Simulation summary

r2SCAN predicts that diffusion of the pair of substitutional Cu and a vacancy on Si sites along the (011) twin boundary in MnP-type NiSi (remark: not checked against measurements) has a segregation energy from the same defect in bulk NiSi (negative if bound) of -0.32 eV.
harmonic transition-state theory on optB88-vdW//rev-vdW-DF2 predicts that adsorbed AlClI3 → adsorbed AlI3 + adsorbed Cl on θ-CuAl2(101) with Al/Cu termination (remark: the same calculation in rev-vdW-DF2 missed its lab check on barriers; the path may rise further; only an estimate, as no saddle converged; further bonds break past the saddle) has a log10 of the forward rate constant in s⁻¹ (200 °C) of 9.6, a log10 of the forward rate constant in s⁻¹ (300 °C) of 10.1, a log10 of the forward rate constant in s⁻¹ (400 °C) of 10.5 and a log10 of the backward rate constant in s⁻¹ (300 °C, per site at unit coverages) of 4.7.
PBEsol on HSE06 geometries predicts that Mg on Al's site next to a vacancy of Al in wurtzite AlN (P63mc) (charge -1, spin 3/2, about Cs symmetry, nucleus: Mg with 4 N at 2.00 to 2.03 Å, part of the defect, 2.02 Å from the atom with the most spin) has a net spin on the atom (in its Voronoi cell) of 0.005 electrons.
LAK with a full core hole on r2SCAN geometries predicts that an O atom (of a hydroxyl; neighbours Ga at 1.84 Å (which has 4 O), Ga at 1.93 Å (5 O); H at 1.008 Å; 1.01 Å from the defect) at interstitial H (charge +1; as a hydroxyl; nearest metals Ga at 2.3 Å, Ga at 2.5 Å, Ga at 2.5 Å, Ga at 2.7 Å and Zn at 2.8 Å) in amorphous Ga-Zn oxide (Ga:Zn = 2:1) (remark: such values missed their lab check; a learned potential made the glass; includes a lasting rearrangement of the glass) has a shift of the onset of the O K-edge absorption (relative to the same atom without the defect) of 1.75 eV and a shift of the centroid of the O K-edge absorption (relative to the same atom without the defect) of 1.16 eV.